First-principles data

Q: What does HSE06 hybrid DFT give for Ta2NiSe6 in C2/m, no. 12?
A: The calculated band gap with spin-orbit coupling is 0.00 eV.

Q: What does r²SCAN+U give for NiGaTeO6 in P-31c, no. 163?
A: The calculated least direct gap is 0.27 eV and the calculated band gap with spin-orbit coupling is 0.24 eV.

Q: What does r²SCAN+U give for Ba4Mn3O7(BO3) in Amm2?
A: The volume is 14.0 Å³ per atom.

Task: estimate the r²SCAN+U result for Ba2FeTiO6 in Fm-3m, no. 225.
Answer: quadrupole coupling size (O) 7.35 MHz and highest NQR line (O) 2.20 MHz